crystal, symmetry, system, functional, result
SSe3TaW, "P-6m2, #187", "vanadium replacing tantalum, 1-in-6 replacement", PBEsol+DMFT, largest long-lived d-shell local moment in the paramagnetic state 1.339 μB; largest equal-time local magnetic moment of any d shell 2.137 μB
Ge2HfPTi2Zr3, "Amm2, #38", -, HSE06, D(E) averaged from about 0.4 eV below to about 0.4 eV above E_F 0.282 states/eV per atom